First-principles data

Q: What does r2SCAN give for Au5NiMg6 (Cmmm, no. 65)?
A: The perceptual lightness L* is 92, the color coordinate a* is -1, the yellowness (b*) is -1 and the chroma in the CIE L*a*b* colour space is 1.